{"compound": "gas-phase reaction AlH2I → AlHI + H", "method": "PBE0-D3(BJ)", "Al-H bond length to the leaving ligand in the reactant [Å]": 1.575, "sum of Wiberg-Mayer bond orders to the leaving ligand": 0.90, "relaxed force constant of the bond that breaks [N/m]": 219, "net Bader charge on the leaving group in the reactant [e]": -0.72, "electronic bond dissociation energy without fragment relaxation [kJ mol⁻¹]": 338}
{"compound": "gas-phase reaction AlHCl2 → AlCl2 + H", "method": "PBE0-D3(BJ)", "Al-H bond length to the leaving ligand in the reactant [Å]": 1.561, "sum of Wiberg-Mayer bond orders to the leaving ligand": 0.88, "relaxed force constant of the bond that breaks [N/m]": 231, "net Bader charge on the leaving group in the reactant [e]": -0.69, "electronic bond dissociation energy without fragment relaxation [kJ mol⁻¹]": 344}
{"compound": "gas-phase reaction AlH2(OtBu) → AlH(OtBu) + H", "method": "PBE0-D3(BJ)", "Al-H bond length to the leaving ligand in the reactant [Å]": 1.584, "sum of Wiberg-Mayer bond orders to the leaving ligand": 0.88, "relaxed force constant of the bond that breaks [N/m]": 210, "net Bader charge on the leaving group in the reactant [e]": -0.74, "electronic bond dissociation energy without fragment relaxation [kJ mol⁻¹]": 347}
{"compound": "gas-phase reaction AlH2Cl → AlHCl + H", "method": "PBE0-D3(BJ)", "Al-H bond length to the leaving ligand in the reactant [Å]": 1.574, "sum of Wiberg-Mayer bond orders to the leaving ligand": 0.90, "relaxed force constant of the bond that breaks [N/m]": 221, "net Bader charge on the leaving group in the reactant [e]": -0.72, "electronic bond dissociation energy without fragment relaxation [kJ mol⁻¹]": 345}